First-principles data

- Fe<sub>3</sub>CoPtNi<sub>7</sub> (space group Pmmm): SevenNet-0 (machine-learned potential) G<sub>Hill</sub> 58.18 GPa, Hill-averaged Young's modulus 157.6 GPa, Hill-averaged Poisson ratio 0.354, longitudinal sound speed in the polycrystalline material 5.061 km/s, transverse elastic wave velocity in the polycrystal 2.402 km/s, elastic Debye temperature θ<sub>D</sub> 357.2 K